DFT (r2SCAN) predicts that Au(Ni) (next to 3 Fe and 9 Ni) in FeNi4 (space group R-3m) (1 in 28) has an a of 2.493 Å, a unit-cell edge length c of 30.65 Å, a mean dopant-site bond length (CN = 12) of 2.567 Å and a lattice volume change on a per-atom basis of 2.046 %.